Crystal, Space group, Case, Method, Computed lowest direct band-gap energy E_dir [eV]
trigonal ordered In0.5Ga0.5Se, No. 164, "freestanding sheet, number of layers: 2", HSE06@PBE, 1.829